Simulation summary

Si-Ge bond breaking by F⁻(aq) in SiGe modeled as a Si(SiH3)2(OH)-GeH3 cluster, plus 3 explicit H2O, etchant conc. 1 M, proceeding associatively by LC-ωPBE-D3(BJ)/SMD//B3LYP-D4 (remark: this method missed its lab check; no saddle was found, so a constrained structure stands in for it) => Gibbs energy of the second transition state relative to the separated reactants (Si-Ge breaks, 25 °C) 86.6 kJ/mol
BuOH adsorbed on bare θ-TaN(0001), ending in Ta, coverage 1.12 per nm², reacted: split into C4H9O (on Ta) and H (on Ta), 1 O-H bond opened by rev-vdW-DF2 (remark: the same calculation in r2SCAN+rVV10 missed its lab check; the surface is metastable, as it has a lower form; other products may be lower) => reactive adsorption energy from the gas (negative if exothermic) -3.66 eV
gas-phase dissociative electron attachment e⁻ + PdCp(allyl) → PdCp + allyl⁻ by r²SCAN-D4//ωB97X-D3(BJ) (remark: not checked against measurements; a structure keeps a stray imaginary mode) => thermochemical threshold energy at 0 K 2.76 eV
alpha-Al2O3, pair made of a F-on-O substitution and an interstitial H atom, charge +1, spin 1/2, about C1 symmetry, nucleus: F with 4 Al at 1.93 to 2.20 Å and 1 H at 2.01 Å, part of the defect, 2.01 Å from the atom with the most spin by PBEsol on HSE06 geometries (remark: this charge is never the stable one) => net spin on the atom (in its Voronoi cell) 0.034 electrons
wurtzite AlN [P6_3mc], pair made of a Be-on-Al substitution and an Al vacancy, total magnetization (μB): 0 for q = -2, 1 for q = -3 by DFT (r2SCAN) (remark: the spin is unsure; may be a broken-symmetry spin state; the pair isn't bound at some charges; this method missed its lab check) => transition level above valence band (-2/-3) 2.35 eV, transition level below conduction band (-2/-3) 2.56 eV
clean (111) surface of platinum, reaction Si(nPr)(OMe)3 → Si(nPr)(OMe)2* + OMe* (Si(nPr)(OMe)3 = trimethoxy(propyl)silane), 10 Pa gas pressure, 1.07 nm² cell by transition-state theory on r²SCAN+rVV10 (remark: this method missed its lab check on sticking probabilities; its electronic state is in doubt) => log10 of the prefactor of the reaction from the adsorbed state in s⁻¹ (250 °C) 10.7, log10 of the rate constant of the reaction from the adsorbed state in s⁻¹ (250 °C) 4.1
aqueous half-reaction [Co(C2H3O2)(H2O)5]²⁺ + e⁻ ⇌ [Co(C2H3O2)(H2O)5]⁺, ligand, in any protonation state: acetate by r²SCAN-D4/SMD//B3LYP-D4 with 12 explicit outer waters (remark: the method's mean absolute error on like measurements is 0.30 V) => standard reduction potential vs SHE 0.96 V
hydroxylated monoclinic ZrO2(-111) with 4.5 bridging OH nm⁻², reaction Ru(tmm)(CO)3 → Ru(tmm)(CO)2* + CO (Ru(tmm)(CO)3 = tricarbonyl(trimethylenemethane)ruthenium) at a full inhibitor layer of butylphosphonic acid (bound by BuPO3H2 + OH* → PC4H10O3* + H2O; 4.5 per nm²), less one molecule per cell,, 10 Pa gas pressure, 1.33 nm² cell by transition-state theory on r²SCAN+rVV10 (remark: not checked against measurements; a surface atom is drawn up, over an unknown barrier; from a constrained structure, not a true saddle; the reference layer relaxed to a lower form; with estimated vibrations) => log10 of the prefactor of the reaction from the adsorbed state in s⁻¹ (250 °C) 12.9, log10 of the rate constant of the reaction from the adsorbed state in s⁻¹ (250 °C) -47.5